Computed values

[r2SCAN molecular dynamics] fluorinated (-111) surface of monoclinic HfO2 with 18.3 fluorine atoms per square nanometer, one impact of a neutral 25 eV Cl atom, straight down the normal, aimed 1.14 Å off the F atom sitting 1.0 Å above the top and 1.30 Å off the Hf atom sitting 0.5 Å below the top, slab at 0 K (remark: one trajectory, not a mean): largest kinetic energy acquired by a recoiling F atom of the target = 4.91 eV